| Compound | Space group | System | Functional | Remark | Result |
|---|---|---|---|---|---|
| Te2SO7 | Pmn2_1 | vacancy on the oxygen sublattice (VO), site 2a: 0 0.06 0.09 | r²SCAN+rVV10 with HSE06 band edges | further charges may be stable; The perfect crystal gains by a distortion that a defect or a carrier set off in another calculation, so it is probably unstable at 0 K, and these numbers are for the undistorted form | zero-phonon line energy E_ZPL for capture of an electron by the defect with charge +2 2.41 eV; lattice relaxation energy for electron capture by the +2 charge state 1.61 eV; mean energy of the phonons coupled to electron capture by a center of charge +2 43 meV; lower limit on the Huang–Rhys factor for electron capture by a center of charge +2 37.3; classical energy barrier to non-radiative electron capture by the defect in charge state +2 0.10 eV; free-to-bound emission peak (radiative electron capture, initial q = +2) 0.80 eV |
| In5As3S3 | Pmm2 | (010)-oriented surface, outermost layer InAs, subsurface InAs and InS, from the bulk band edges | r²SCAN+rVV10 | - | electron affinity 4.3 eV |
| IrFe7 | P4/mmm | (100)-oriented surface, outermost layer Fe3Ir, subsurface 4 Fe | r2SCAN meta-GGA | - | electron work function 4.9 eV |
| BaCuTe2O7 | Ama2 | (010) surface, ending in half a plane of O over O | r2SCAN meta-GGA | - | change in distance of the outermost O atoms from the slab midplane on relaxation 0.28 Å |
| SiGe | - | Ga migration by the interstitial mechanism, ordered zinc-blende, charge +1 | RPA+ on HSE06's orbitals | - | barrier to long-range migration in 3D 1.38 eV |
| Bi2Se3 (dibismuth triselenide) | C2/m | substitutional tin impurity at the bismuth site (SnBi), 4i Wyckoff site with reduced coordinates (0.02, 0, 0.29) | r²SCAN+rVV10 with HSE06 band edges | further charges may be stable | FWHM at 300 K of the luminescence from hole capture by a centre of charge -1 0.26 eV |
| La2SiO5 | C2/c | Pm on La's site, site 8f at 0.15 0.12 0.83 | r²SCAN with HSE06 band edges | - | number of unpaired electrons outside 4f shells in charge state +3 1; number of unpaired electrons outside 4f shells in charge state +2 0.00; number of unpaired electrons outside 4f shells in charge state +1 1; number of unpaired electrons outside 4f shells in charge state 0 0.00 |
| CdMg3Te4 | P-43m | substitutional nickel impurity at the magnesium site (NiMg) | HSE06 hybrid DFT | - | FWHM at 300 K of the luminescence from hole capture by a centre of charge -1 0.25 eV |
| C8H5CuN7O2 | P-1 | - | r²SCAN+rVV10 | - | calculated energy band gap 1.4 eV |
| Li3NaSiO4 | I4_1/a | substitutional magnesium impurity at the sodium site (MgNa) | HSE06 hybrid DFT | further charges may be stable | (+/0) thermodynamic transition level above the valence band edge 5.75 eV; (+/0) thermodynamic transition level below the conduction band edge 0.72 eV |
| SmNaSe2 | R-3m | hydrogen interstitial (H_i) | r²SCAN+rVV10 with HSE06 band edges | 4f levels left out | (+/−) thermodynamic transition level above the valence band edge 1.41 eV; (+/−) thermodynamic transition level below the conduction band edge 1.13 eV |
| GaZn2O2N | Cmc2_1 | substitutional carbon impurity at the nitrogen site (CN) | r²SCAN with HSE06 band edges | - | FWHM at 300 K of the luminescence from hole capture by a centre of charge -1 0.46 eV |
| La2BaTe4 | Cmcm | (001)-oriented surface, outermost layer BaTe, subsurface Te, from the bulk band edges | HSE06 hybrid DFT | - | valence band maximum below the vacuum level 5.3 eV |
| PtS2Cl2 | C2/m | - | r²SCAN+rVV10 | - | cohesive energy per atom with spin-orbit coupling (SOC) 3.37 eV per atom |
| BiScB2O6 | R-3 | substitutional nickel impurity at the scandium site (NiSc) | r²SCAN with HSE06 band edges | - | unpaired electron number in the q = +1 state 0.00; unpaired electron number in the q = 0 state 1; unpaired electron number in the q = -1 state 2; unpaired electron number in the q = -3 state 0.00 |
| Ti3Te4 | C2/m | Sn in dilute solid solution | r²SCAN+rVV10 | it replaces Te | dissolution energy at saturation 0.78 eV; volume change -4.9 Å³ per solute atom |
| Ga2ZrHf3 | Fmm2 | - | r2SCAN meta-GGA | - | density of states at the Fermi level with spin-orbit coupling 0.85 per eV per atom |
| HfSe3 (hafnium triselenide) | P2_1/m | substitutional arsenic impurity at the selenium site (AsSe), site 2e, (x, y, z) = (0.61, 0.25, 0.83), μ limit with the lowest defect E_form | r²SCAN+rVV10 with HSE06 band edges | - | E_form (E_F at midgap) 1.61 eV |
| MgRu2O8 | P1 | (001) surface, ending in O over O and Ru, from the bulk band edges | HSE06 hybrid DFT | - | valence band maximum below the vacuum level 6.4 eV |
| Ag2PO3F (silver fluorophosphate) | C2/c | (001)-oriented surface, outermost layer half a layer of Ag, subsurface F | r2SCAN meta-GGA | - | change in distance of the outermost Ag atoms from the slab midplane on relaxation -1.12 Å |
| diamond cubic Si | Fd-3m | Zn on Si's site next to Zn on Si's site | HSE06 hybrid DFT | - | (+/0) thermodynamic transition level above the valence band edge 0.02 eV; (+/0) thermodynamic transition level below the conduction band edge 1.12 eV; (0/−) thermodynamic transition level above the valence band edge 0.29 eV; (0/−) thermodynamic transition level below the conduction band edge 0.86 eV; (−/2−) thermodynamic transition level above the valence band edge 0.59 eV; (−/2−) thermodynamic transition level below the conduction band edge 0.56 eV |
| wurtzite ZnO | P63mc | Li on Zn's site next to N on O's site | HSE06 hybrid DFT | - | metastable (+/0) thermodynamic transition level above the valence band edge 1.27 eV; metastable (+/0) thermodynamic transition level below the conduction band edge 1.27 eV; metastable (0/−) thermodynamic transition level above the valence band edge 0.93 eV; metastable (0/−) thermodynamic transition level below the conduction band edge 1.60 eV |
| Ba2Mn2OSe2F2 | I4/mmm | (101) surface, ending in half a plane of MnO over Ba, from the bulk band edges | HSE06 hybrid DFT | - | electron affinity 0.9 eV |
| forsterite (dimagnesium silicate) | - | paired Mg-on-Si and Si-on-Mg antisites, charge: 0 | r2SCAN meta-GGA | - | formation energy of a pair of neighbouring anti-site defects 3.75 eV |
| Ag2BaO2 | I4_1/amd | substitutional chlorine impurity at the oxygen site (ClO) | r²SCAN with HSE06 band edges | further charges may be stable | (+/−) thermodynamic transition level above the valence band edge 2.37 eV; (+/−) thermodynamic transition level below the conduction band edge 0.69 eV |
| Ba2BiInS5 | Cmc21 | (100) surface, ending in Ba2BiInS5 over Ba2BiInS5, from the bulk band edges | r²SCAN+rVV10 | - | electron affinity 3.3 eV |
| WO2F2 (tungsten dioxydifluoride) | Pmc2_1 | - | r²SCAN+rVV10 | The exfoliation energy lies outside the usual range, so it may be wrong | single-layer ionisation potential 9.13 eV; depth of the monolayer conduction band minimum below the vacuum level 6.28 eV; monolayer thickness t (top to bottom atomic plane) 3.61 Å; layer strain upon isolation from the bulk 0.0 %; center-to-center distance between adjacent layers in the bulk 6.46 Å; shortest interlayer contact 2.84 Å |
| TiCuPSe5 | P-1 | substitutional magnesium impurity at the copper site (MgCu), 2i Wyckoff site with reduced coordinates (0.04, 0.35, 0.37) | r²SCAN+rVV10 with HSE06 band edges | - | (+/0) thermodynamic transition level above the valence band edge 0.44 eV; (+/0) thermodynamic transition level below the conduction band edge 0.49 eV |
| baddeleyite (zirconium(IV) oxide) | - | nitrogen-vacancy pair (NO–VO) | HSE06 hybrid DFT | the host may rearrange around N_O–v_O(+7); N_O–v_O(+7) may not be converged | pairing energy (> 0 is attractive) for Fermi level at the host's own trapped hole's level -0.90 eV |
| tetragonal SrTiO3 | I4/mcm | Mg on Ti's site | HSE06 hybrid DFT | sensitive to the host's soft mode; the perfect host can distort, which the reference lacks; the host may rearrange around Mg_Ti(0) | metastable (0/−) thermodynamic transition level above the valence band edge 1.05 eV; metastable (0/−) thermodynamic transition level below the conduction band edge 2.34 eV |
| WTa | Imma | (001)-oriented surface, outermost layer Ta, subsurface W | r2SCAN meta-GGA | - | change in distance of the outermost Ta atoms from the slab midplane on relaxation -0.04 Å |
| CaF2 (calcium difluoride) | Fm-3m | oxygen-vacancy pair (OF–VCa) | HSE06 hybrid DFT | O_F–v_Ca can rearrange into a lower defect | total magnetic moment in charge state +2 1 μB; total magnetic moment in charge state -2 1 μB |